Calculated properties

With G0W0@ωB97X-D3(BJ)//ωB97X-D3(BJ), we obtain for gaseous HfCl3(NEt2) (name: trichloro(diethylamido)hafnium) (remark: not checked against measurements) a binding energy of occupied level 13, counted from the highest, with levels of like energy grouped of 16.6 eV, a binding energy of occupied level 14, counted from the highest, with levels of like energy grouped of 17.0 eV, a binding energy of occupied level 15, counted from the highest, with levels of like energy grouped of 19.4 eV, a binding energy of occupied level 16, counted from the highest, with levels of like energy grouped of 21.5 eV, a binding energy of occupied level 17, counted from the highest, with levels of like energy grouped of 23.4 eV and a binding energy of occupied level 18, counted from the highest, with levels of like energy grouped of 24.4 eV. With G0W0@ωB97X-D3(BJ)//ωB97X-D3(BJ), we obtain for gaseous Bi(SH)2 (name: bis(sulfanyl)bismuth) (remark: not checked against measurements) a binding energy of occupied level 13, counted from the highest, with levels of like energy grouped of 22.8 eV. Calculations on gaseous Ir(iPr-amd) (name: (N,N'-diisopropylacetamidinato)iridium) with G0W0@ωB97X-D3(BJ)//ωB97X-D3(BJ) (remark: not checked against measurements) yield a binding energy of occupied level 13, counted from the highest, with levels of like energy grouped of 14.3 eV, a binding energy of occupied level 14, counted from the highest, with levels of like energy grouped of 14.7 eV, a binding energy of occupied level 15, counted from the highest, with levels of like energy grouped of 15.2 eV, a binding energy of occupied level 16, counted from the highest, with levels of like energy grouped of 16.3 eV, a binding energy of occupied level 17, counted from the highest, with levels of like energy grouped of 16.8 eV and a binding energy of occupied level 18, counted from the highest, with levels of like energy grouped of 17.6 eV. Calculations on gaseous GaH(NEtMe) (name: (ethylmethylamido)hydridogallium) with G0W0@ωB97X-D3(BJ)//ωB97X-D3(BJ) (remark: not checked against measurements) yield a binding energy of occupied level 13, counted from the highest, with levels of like energy grouped of 19.6 eV, a binding energy of occupied level 14, counted from the highest, with levels of like energy grouped of 21.4 eV, a binding energy of occupied level 15, counted from the highest, with levels of like energy grouped of 24.0 eV, a binding energy of occupied level 16, counted from the highest, with levels of like energy grouped of 25.8 eV and a binding energy of occupied level 17, counted from the highest, with levels of like energy grouped of 27.5 eV. With G0W0@ωB97X-D3(BJ)//ωB97X-D3(BJ), we obtain for gaseous Ir(allyl)(CO) (name: (allyl)(carbonyl)iridium) (remark: not checked against measurements) a binding energy of occupied level 13, counted from the highest, with levels of like energy grouped of 18.4 eV, a binding energy of occupied level 14, counted from the highest, with levels of like energy grouped of 19.1 eV, a binding energy of occupied level 15, counted from the highest, with levels of like energy grouped of 22.1 eV, a binding energy of occupied level 16, counted from the highest, with levels of like energy grouped of 25.7 eV and a binding energy of occupied level 17, counted from the highest, with levels of like energy grouped of 33.9 eV. With G0W0@ωB97X-D3(BJ)//ωB97X-D3(BJ), we obtain for gaseous RuI2(CO)4 (name: tetracarbonyldiiodoruthenium) (remark: not checked against measurements) a binding energy of occupied level 13, counted from the highest, with levels of like energy grouped of 20.1 eV, a binding energy of occupied level 14, counted from the highest, with levels of like energy grouped of 20.1 eV, a binding energy of occupied level 15, counted from the highest, with levels of like energy grouped of 20.1 eV, a binding energy of occupied level 16, counted from the highest, with levels of like energy grouped of 20.7 eV and a binding energy of occupied level 17, counted from the highest, with levels of like energy grouped of 36.2 eV. With G0W0@ωB97X-D3(BJ)//ωB97X-D3(BJ), we obtain for gaseous Ru(PhEt) (name: (ethylbenzene)ruthenium) (remark: not checked against measurements) a binding energy of occupied level 13, counted from the highest, with levels of like energy grouped of 12.6 eV, a binding energy of occupied level 14, counted from the highest, with levels of like energy grouped of 13.1 eV, a binding energy of occupied level 15, counted from the highest, with levels of like energy grouped of 13.6 eV, a binding energy of occupied level 16, counted from the highest, with levels of like energy grouped of 14.3 eV, a binding energy of occupied level 17, counted from the highest, with levels of like energy grouped of 14.7 eV and a binding energy of occupied level 18, counted from the highest, with levels of like energy grouped of 14.9 eV. With G0W0@ωB97X-D3(BJ)//ωB97X-D3(BJ), we obtain for gaseous Ru(allyl)Cl(CO)2 (name: (allyl)dicarbonylchlororuthenium) (remark: not checked against measurements) a binding energy of occupied level 13, counted from the highest, with levels of like energy grouped of 19.2 eV, a binding energy of occupied level 14, counted from the highest, with levels of like energy grouped of 19.6 eV, a binding energy of occupied level 15, counted from the highest, with levels of like energy grouped of 22.6 eV, a binding energy of occupied level 16, counted from the highest, with levels of like energy grouped of 23.1 eV, a binding energy of occupied level 17, counted from the highest, with levels of like energy grouped of 26.0 eV and a binding energy of occupied level 18, counted from the highest, with levels of like energy grouped of 35.0 eV. Calculations on gaseous W(CO)4(py) (name: tetracarbonyl(pyridine)tungsten) with G0W0@ωB97X-D3(BJ)//ωB97X-D3(BJ) (remark: not checked against measurements) yield a binding energy of occupied level 13, counted from the highest, with levels of like energy grouped of 15.1 eV, a binding energy of occupied level 14, counted from the highest, with levels of like energy grouped of 15.3 eV, a binding energy of occupied level 15, counted from the highest, with levels of like energy grouped of 15.8 eV, a binding energy of occupied level 16, counted from the highest, with levels of like energy grouped of 16.2 eV, a binding energy of occupied level 17, counted from the highest, with levels of like energy grouped of 17.3 eV and a binding energy of occupied level 18, counted from the highest, with levels of like energy grouped of 17.4 eV. Calculations on gaseous AlCl(NEt2) (name: chloro(diethylamido)aluminium) with G0W0@ωB97X-D3(BJ)//ωB97X-D3(BJ) (remark: not checked against measurements) yield a binding energy of occupied level 13, counted from the highest, with levels of like energy grouped of 15.9 eV, a binding energy of occupied level 14, counted from the highest, with levels of like energy grouped of 16.1 eV, a binding energy of occupied level 15, counted from the highest, with levels of like energy grouped of 19.4 eV, a binding energy of occupied level 16, counted from the highest, with levels of like energy grouped of 20.7 eV, a binding energy of occupied level 17, counted from the highest, with levels of like energy grouped of 23.0 eV and a binding energy of occupied level 18, counted from the highest, with levels of like energy grouped of 24.5 eV. With G0W0@ωB97X-D3(BJ)//ωB97X-D3(BJ), we obtain for gaseous In(OMe)2 (name: dimethoxoindium) (remark: not checked against measurements) a binding energy of occupied level 13, counted from the highest, with levels of like energy grouped of 21.7 eV, a binding energy of occupied level 14, counted from the highest, with levels of like energy grouped of 24.7 eV and a binding energy of occupied level 15, counted from the highest, with levels of like energy grouped of 29.8 eV. Calculations on gaseous Ru(cod) (name: (1,5-cyclooctadiene)ruthenium) with G0W0@ωB97X-D3(BJ)//ωB97X-D3(BJ) (remark: not checked against measurements) yield a binding energy of occupied level 13, counted from the highest, with levels of like energy grouped of 14.7 eV, a binding energy of occupied level 14, counted from the highest, with levels of like energy grouped of 15.2 eV, a binding energy of occupied level 15, counted from the highest, with levels of like energy grouped of 16.1 eV, a binding energy of occupied level 16, counted from the highest, with levels of like energy grouped of 16.7 eV, a binding energy of occupied level 17, counted from the highest, with levels of like energy grouped of 17.7 eV and a binding energy of occupied level 18, counted from the highest, with levels of like energy grouped of 19.0 eV. Calculations on gaseous S(OEt)2 (name: diethoxosulfur) with G0W0@ωB97X-D3(BJ)//ωB97X-D3(BJ) yield a binding energy of occupied level 13, counted from the highest, with levels of like energy grouped of 19.9 eV. Calculations on gaseous SiMe2(SiMe3) (name: dimethyl(trimethylsilyl)silicon) with G0W0@ωB97X-D3(BJ)//ωB97X-D3(BJ) (remark: not checked against measurements) yield a binding energy of occupied level 13, counted from the highest, with levels of like energy grouped of 22.0 eV, a binding energy of occupied level 14, counted from the highest, with levels of like energy grouped of 22.6 eV and a binding energy of occupied level 15, counted from the highest, with levels of like energy grouped of 22.9 eV. Calculations on gaseous Si(OMe)(OEt) (name: ethoxo(methoxo)silicon) with G0W0@ωB97X-D3(BJ)//ωB97X-D3(BJ) yield a binding energy of occupied level 13, counted from the highest, with levels of like energy grouped of 17.7 eV. With G0W0@ωB97X-D3(BJ)//ωB97X-D3(BJ), we obtain for gaseous GeH2(NMe2) (name: (dimethylamido)dihydridogermanium) (remark: not checked against measurements) a binding energy of occupied level 13, counted from the highest, with levels of like energy grouped of 18.0 eV, a binding energy of occupied level 14, counted from the highest, with levels of like energy grouped of 20.7 eV, a binding energy of occupied level 15, counted from the highest, with levels of like energy grouped of 23.2 eV and a binding energy of occupied level 16, counted from the highest, with levels of like energy grouped of 27.8 eV. With G0W0@ωB97X-D3(BJ)//ωB97X-D3(BJ), we obtain for gaseous Mo(CO)5(SMe2) (name: pentacarbonyl(dimethyl sulfide)molybdenum) (remark: not checked against measurements) a binding energy of occupied level 13, counted from the highest, with levels of like energy grouped of 15.7 eV, a binding energy of occupied level 14, counted from the highest, with levels of like energy grouped of 15.8 eV, a binding energy of occupied level 15, counted from the highest, with levels of like energy grouped of 16.1 eV, a binding energy of occupied level 16, counted from the highest, with levels of like energy grouped of 16.3 eV, a binding energy of occupied level 17, counted from the highest, with levels of like energy grouped of 17.9 eV and a binding energy of occupied level 18, counted from the highest, with levels of like energy grouped of 18.5 eV. Calculations on gaseous TeOCl (name: chlorooxotellurium) with G0W0@ωB97X-D3(BJ)//ωB97X-D3(BJ) (remark: not checked against measurements) yield a binding energy of occupied level 13, counted from the highest, with levels of like energy grouped of 28.7 eV and a binding energy of occupied level 14, counted from the highest, with levels of like energy grouped of 29.6 eV. With G0W0@ωB97X-D3(BJ)//ωB97X-D3(BJ), we obtain for gaseous WCp2H2 (name: bis(cyclopentadienyl)dihydridotungsten) (remark: not checked against measurements) a binding energy of occupied level 13, counted from the highest, with levels of like energy grouped of 22.6 eV and a binding energy of occupied level 14, counted from the highest, with levels of like energy grouped of 27.1 eV. With G0W0@ωB97X-D3(BJ)//ωB97X-D3(BJ), we obtain for gaseous Pt(CO)2(PMe3) (name: dicarbonyl(trimethylphosphine)platinum) (remark: not checked against measurements) a binding energy of occupied level 13, counted from the highest, with levels of like energy grouped of 15.7 eV, a binding energy of occupied level 14, counted from the highest, with levels of like energy grouped of 16.1 eV, a binding energy of occupied level 15, counted from the highest, with levels of like energy grouped of 18.3 eV, a binding energy of occupied level 16, counted from the highest, with levels of like energy grouped of 18.3 eV, a binding energy of occupied level 17, counted from the highest, with levels of like energy grouped of 18.6 eV and a binding energy of occupied level 18, counted from the highest, with levels of like energy grouped of 22.9 eV. Calculations on gaseous CoCl(CO) (name: carbonylchlorocobalt) with G0W0@ωB97X-D3(BJ)//ωB97X-D3(BJ) (remark: not checked against measurements) yield a binding energy of occupied level 13, counted from the highest, with levels of like energy grouped of 17.2 eV, a binding energy of occupied level 14, counted from the highest, with levels of like energy grouped of 20.2 eV, a binding energy of occupied level 15, counted from the highest, with levels of like energy grouped of 23.3 eV and a binding energy of occupied level 16, counted from the highest, with levels of like energy grouped of 36.2 eV. Calculations on gaseous Ti(C5Me5)(OMe)3 (name: trimethoxo(pentamethylcyclopentadienyl)titanium) with G0W0@ωB97X-D3(BJ)//ωB97X-D3(BJ) (remark: not checked against measurements) yield a binding energy of occupied level 13, counted from the highest, with levels of like energy grouped of 14.0 eV, a binding energy of occupied level 14, counted from the highest, with levels of like energy grouped of 14.2 eV, a binding energy of occupied level 15, counted from the highest, with levels of like energy grouped of 14.4 eV, a binding energy of occupied level 16, counted from the highest, with levels of like energy grouped of 14.5 eV, a binding energy of occupied level 17, counted from the highest, with levels of like energy grouped of 14.7 eV and a binding energy of occupied level 18, counted from the highest, with levels of like energy grouped of 15.0 eV.